{"formula": "O-deficient site (V_O) with added H close to the a-Al2O3/a-SiO2 interface", "case": "distance from interface 1 into the amorphous Al2O3: 2.1 Å", "xc": "HISS", "remark": "one site in one model; a metastable level in HSE06; the defect moves or rebonds away from this site; includes a wider rearrangement of the stack; the same calculation in HSE06 missed its lab check", "E_t − E_v (0/-1), a-Al2O3 [eV]": 4.33}